(2×2)-O_hcp/Ru(0001) at θ_O = 0.25, O atom (in OS; bonded to S, and to Ru of the surface) of reacted SOCl2 (split into OS (on Ru) and 2 × Cl (on Ru)), 0.99 nm⁻² coverage / r²SCAN ΔSCF on r²SCAN+rVV10 geometries (remark: other products may be lower) / core-level O 1s binding energy (from the Fermi level, calibrated to one measured line): 529.90 eV